Computed values

With LDA, we obtain for ordered InSBr$_{0.5}$I$_{0.5}$ (Cm, No. 8) (remark: doubtful) a hole mass (harmonic mean over directions) of 0.628 m_e. With WC, we obtain for MgZrRhAl (F-43m) a hole mass (harmonic mean over directions) of 0.826 m_e.